DFT results

Formula & System & Functional & Remark & Ga 1s binding energy shift in the initial-state approximation, relative to the Ga mean in the pristine film [eV] & Initial-state chemical shift of the Ga 1s XPS binding energy from the same atom's defect-free value [eV] \\
\hline
amorphous In-Ga-Zn oxide (In:Ga:Zn = 4:1:1) & Ga atom (bonded to 5 O; 3.73 Å from the defect) at interstitial H (charge -1; as a hydroxyl; nearest metals Zn at 2.4 Å, In at 2.7 Å, In at 3.1 Å, Ga at 3.1 Å and Ga at 3.2 Å) & DFT-r2SCAN & not checked against measurements; a learned potential made the glass; it may ionize in a larger cell; metals trap two of the electrons, and in HSE06 such forms are almost never as stable as charge +1; includes a lasting rearrangement of the glass; without the cell's charged background, about 0.2 eV higher per unit of positive charge; with the core hole its sign may differ & -0.21 & 0.07 \\
amorphous InGaZnO_x (In/Ga/Zn molar ratio 2/1/2) & Ga atom (bonded to 5 O; 3.03 Å from the defect) at interstitial H (charge -1; as a hydroxyl; nearest metals Zn at 2.6 Å, Zn at 2.7 Å, In at 2.7 Å, Ga at 3.0 Å and Zn at 3.2 Å) & DFT-r2SCAN & not checked against measurements; a learned potential made the glass; it may ionize in a larger cell; metals trap two of the electrons, and in HSE06 such forms are almost never as stable as charge +1; includes a lasting rearrangement of the glass; without the cell's charged background, about 0.2 eV higher per unit of positive charge; with the core hole its sign may differ & -0.12 & 0.02 \\
Ga-Zn-O in the amorphous phase (Ga:Zn at. ratio 5:1) & Ga atom (with a share of the trapped electrons; neighbours O at 1.84, 1.84 and 1.87 Å; nearest metal Ga at 2.39 Å; 1.76 Å from the defect) at an O vacancy with one H 2.2 Å away (charge -1; as H on metal; the missing O was bonded to 2 Ga and 1 Zn; the metals nearest to the vacant site are Ga at 1.6 Å, Ga at 1.7 Å, Zn at 2.4 Å, Ga at 3.0 Å and Ga at 3.1 Å) & DFT-r2SCAN & not checked against measurements; a learned potential made the glass; metals trap two of the electrons; without the cell's charged background, about 0.2 eV higher per unit of positive charge; with the core hole its sign may differ & -0.30 & 0.03 \\
In-Ga-O in the amorphous phase (In:Ga at. ratio 2:1) & Ga atom (bonded to 4 O; 2.81 Å from the defect) at interstitial H (charge -1; as a hydroxyl; nearest metals In at 2.6 Å, In at 2.8 Å, In at 2.8 Å, In at 2.8 Å and Ga at 2.8 Å) & DFT-r2SCAN & not checked against measurements; a learned potential made the glass; metals trap two of the electrons, and in HSE06 such forms are almost never as stable as charge +1; includes a lasting rearrangement of the glass; without the cell's charged background, about 0.2 eV higher per unit of positive charge; with the core hole its sign may differ & -0.18 & 0.18 \\
Ga-Zn-O in the amorphous phase (Ga:Zn at. ratio 1:5) & Ga atom (bonded to 5 O; 3.94 Å from the defect) at interstitial H (charge -1; as a hydroxyl; nearest metals Zn at 2.5 Å, Zn at 2.5 Å, Zn at 3.3 Å, Zn at 3.4 Å and Zn at 3.6 Å) & DFT-r2SCAN & not checked against measurements; a learned potential made the glass; it may ionize in a larger cell; metals trap two of the electrons, and in HSE06 such forms are almost never as stable as charge +1; without the cell's charged background, about 0.2 eV higher per unit of positive charge; with the core hole its sign may differ & 0.12 & -0.03 \\
amorphous In-Ga-Zn oxide (In:Ga:Zn = 1:3:2) & Ga atom (neighbours O at 1.89, 1.95, 2.01 and 2.14 Å; H at 1.58 Å; nearest metal Ga at 2.81 Å; 1.58 Å from the defect) at an O vacancy with one H 3.6 Å away (charge -1; as H on metal; the missing O was bonded to 1 Ga and 3 Zn; the metals nearest to the vacant site are Zn at 1.2 Å, Ga at 1.6 Å, Zn at 2.4 Å, Ga at 3.0 Å and Ga at 3.5 Å) & DFT-r2SCAN & not checked against measurements; a learned potential made the glass; metals trap two of the electrons, and in HSE06 such forms are almost never as stable as charge +1; without the cell's charged background, about 0.2 eV higher per unit of positive charge; with the core hole its sign may differ & 0.13 & 0.35 \\
a-Ga$_2$O$_3$ & Ga atom (bonded to 4 O; 3.56 Å from the defect) at interstitial H (charge +1; as a hydroxyl; nearest metals Ga at 2.3 Å, Ga at 2.4 Å, Ga at 2.7 Å, Ga at 2.7 Å and Ga at 3.0 Å) & DFT-r2SCAN & not checked against measurements; a learned potential made the glass; without the cell's charged background, about 0.2 eV higher per unit of positive charge; with the core hole its sign may differ & 0.10 & 0.17 \\
amorphous InGaZnO_x (In/Ga/Zn molar ratio 3/2/1) & Ga atom (bonded to 5 O; 3.79 Å from the defect) at an O vacancy (charge +2; the missing O was bonded to 4 In; nearest metals In at 2.2 Å, In at 2.4 Å, In at 2.5 Å, In at 2.5 Å and In at 3.0 Å) & DFT-r2SCAN & not checked against measurements; a learned potential made the glass; without the cell's charged background, about 0.2 eV higher per unit of positive charge; with the core hole its sign may differ & -0.21 & -0.03 \\
amorphous In-Ga oxide (In:Ga = 1:1) & Ga atom (bonded to 4 O; 3.48 Å from the defect) at interstitial H (charge -1; as H on metal; nearest metals In at 1.8 Å, In at 2.0 Å, Ga at 3.1 Å, Ga at 3.5 Å and Ga at 3.7 Å) & DFT-r2SCAN & not checked against measurements; a learned potential made the glass; usually not the lowest form at this charge; without the cell's charged background, about 0.2 eV higher per unit of positive charge; with the core hole its sign may differ & 0.01 & 0.08 \\
amorphous InGaZnO4 of low density (4.75 g/cm³) & Ga atom (bonded to 4 O; 3.30 Å from the defect) at an O vacancy (charge +2; the missing O was bonded to 2 Ga and 2 Zn; nearest metals Ga at 1.7 Å, Zn at 2.1 Å, Ga at 2.5 Å, Zn at 2.7 Å and Ga at 3.1 Å) & DFT-r2SCAN & not checked against measurements; a learned potential made the glass; includes a lasting rearrangement of the glass; without the cell's charged background, about 0.2 eV higher per unit of positive charge; with the core hole its sign may differ & 0.20 & 0.10 \\
amorphous InGaZnO_x (In/Ga/Zn molar ratio 1/4/1) & Ga atom (bonded to 5 O; 3.40 Å from the defect) at an O vacancy holding two H (charge 0; as two H on metals; the missing O was bonded to 3 Ga and 1 Zn; nearest metals Ga at 1.7 Å, Ga at 2.0 Å, Ga at 2.4 Å, Zn at 2.7 Å and Ga at 3.5 Å) & DFT-r2SCAN & not checked against measurements; a learned potential made the glass; with the core hole its sign may differ & -0.20 & 0.04 \\
In-Ga-O in the amorphous phase (In:Ga at. ratio 1:5) & Ga atom (bonded to 4 O; 2.88 Å from the defect) at interstitial H (charge +1; as a hydroxyl; nearest metals Ga at 2.4 Å, Ga at 2.6 Å, Ga at 2.9 Å, Ga at 2.9 Å and In at 3.1 Å) & DFT-r2SCAN & not checked against measurements; a learned potential made the glass; includes a lasting rearrangement of the glass; without the cell's charged background, about 0.2 eV higher per unit of positive charge; with the core hole its sign may differ & -0.16 & 0.07 \\
Ga-Zn-O in the amorphous phase (Ga:Zn at. ratio 2:1) & Ga atom (bonded to 4 O; 3.12 Å from the defect) at an O vacancy holding one H (charge +1; as H on metal; the missing O was bonded to 2 Ga and 1 Zn; nearest metals Zn at 1.7 Å, Ga at 1.8 Å, Ga at 3.1 Å, Ga at 3.3 Å and Ga at 3.3 Å) & DFT-r2SCAN & not checked against measurements; a learned potential made the glass; without the cell's charged background, about 0.2 eV higher per unit of positive charge; with the core hole its sign may differ & -0.44 & -0.15 \\
amorphous InGaZnO_x (In/Ga/Zn molar ratio 2/3/1) & Ga atom (bonded to 4 O; 2.95 Å from the defect) at an O vacancy (charge +2; the missing O was bonded to 2 In, 1 Ga and 1 Zn; nearest metals In at 2.3 Å, Zn at 2.3 Å, In at 2.9 Å, Ga at 2.9 Å and Ga at 3.4 Å) & DFT-r2SCAN & not checked against measurements; a learned potential made the glass; without the cell's charged background, about 0.2 eV higher per unit of positive charge; with the core hole its sign may differ & -0.41 & 0.10 \\
amorphous InGaZnO_x (In/Ga/Zn molar ratio 2/1/1) & Ga atom (bonded to 4 O; 3.54 Å from the defect) at an O vacancy with one H 3.4 Å away (charge -1; as H on metal; the missing O was bonded to 3 In and 1 Zn; the metals nearest to the vacant site are Ga at 1.6 Å, In at 1.7 Å, In at 2.4 Å, Zn at 3.0 Å and In at 3.6 Å) & DFT-r2SCAN & not checked against measurements; a learned potential made the glass; metals trap two of the electrons, and in HSE06 such forms are almost never as stable as charge +1; without the cell's charged background, about 0.2 eV higher per unit of positive charge; with the core hole its sign may differ & -0.40 & 0.00 \\
amorphous In-Ga-Zn oxide (In:Ga:Zn = 1:2:1) & Ga atom (with a share of the trapped electrons; neighbours O at 1.86, 1.98 and 1.99 Å; nearest metal Zn at 2.36 Å; 3.17 Å from the defect) at interstitial H (charge -1; as a hydroxyl; nearest metals Zn at 2.2 Å, Ga at 2.2 Å, In at 2.7 Å, Zn at 2.8 Å and Ga at 3.1 Å) & DFT-r2SCAN & not checked against measurements; a learned potential made the glass; metals trap two of the electrons, and in HSE06 such forms are almost never as stable as charge +1; without the cell's charged background, about 0.2 eV higher per unit of positive charge; with the core hole its sign may differ & -0.19 & -0.37 \\
In-Ga-O in the amorphous phase (In:Ga at. ratio 1:2) & Ga atom (neighbours O at 1.78, 1.79, 1.83 and 1.93 Å; nearest metal In at 3.02 Å; 2.43 Å from the defect) at interstitial H (charge +1; as a hydroxyl; nearest metals Ga at 2.2 Å, Ga at 2.4 Å, Ga at 2.7 Å, Ga at 2.7 Å and Ga at 2.8 Å) & DFT-r2SCAN & not checked against measurements; a learned potential made the glass; includes a lasting rearrangement of the glass; without the cell's charged background, about 0.2 eV higher per unit of positive charge; with the core hole its sign may differ & 0.03 & 0.42 \\
Ga-Zn-O in the amorphous phase (Ga:Zn at. ratio 1:2) & Ga atom (neighbours O at 1.82, 1.88 and 1.88 Å; H at 1.59 Å; nearest metal Zn at 2.82 Å; 1.59 Å from the defect) at interstitial H (charge -1; as H on metal; nearest metals Ga at 1.6 Å, Zn at 1.7 Å, Zn at 2.8 Å, Ga at 3.1 Å and Zn at 3.4 Å) & DFT-r2SCAN & not checked against measurements; a learned potential made the glass; usually not the lowest form at this charge; includes a lasting rearrangement of the glass; without the cell's charged background, about 0.2 eV higher per unit of positive charge; with the core hole its sign may differ & 0.09 & -0.20 \\
amorphous InGaZnO_x (In/Ga/Zn molar ratio 3/1/1) & Ga atom (bonded to 4 O; 3.57 Å from the defect) at an O vacancy holding one H (charge -1; as H on metal; the missing O was bonded to 2 In and 2 Zn; nearest metals Zn at 1.7 Å, Zn at 1.9 Å, In at 2.4 Å, Zn at 2.5 Å and Ga at 3.2 Å) & DFT-r2SCAN & not checked against measurements; a learned potential made the glass; it may ionize in a larger cell; metals trap two of the electrons, and in HSE06 such forms are almost never as stable as charge +1; includes a lasting rearrangement of the glass; without the cell's charged background, about 0.2 eV higher per unit of positive charge; with the core hole its sign may differ & 0.03 & -0.08 \\
amorphous InGaZnO_x (In/Ga/Zn molar ratio 1/1/4) & Ga atom (with a share of the trapped electrons; neighbours O at 1.92, 1.93 and 1.94 Å; nearest metal Zn at 2.49 Å; 1.62 Å from the defect) at an O vacancy holding one H (charge -1; as H on metal; the missing O was bonded to 1 Ga and 2 Zn; nearest metals Ga at 1.6 Å, Zn at 1.7 Å, Zn at 2.3 Å, Zn at 3.1 Å and Zn at 3.2 Å) & DFT-r2SCAN & not checked against measurements; a learned potential made the glass; metals trap two of the electrons, and in HSE06 such forms are almost never as stable as charge +1; without the cell's charged background, about 0.2 eV higher per unit of positive charge; with the core hole its sign may differ & 0.10 & -0.06 \\
amorphous Ga-Zn oxide (Ga:Zn = 1:1) & Ga atom (bonded to 4 O; 3.70 Å from the defect) at an O vacancy (charge +2; the missing O was bonded to 1 Ga and 3 Zn; nearest metals Ga at 2.2 Å, Zn at 2.7 Å, Zn at 2.8 Å, Zn at 2.8 Å and Zn at 3.1 Å) & DFT-r2SCAN & not checked against measurements; a learned potential made the glass; includes a lasting rearrangement of the glass; without the cell's charged background, about 0.2 eV higher per unit of positive charge; with the core hole its sign may differ & 0.09 & -0.33 \\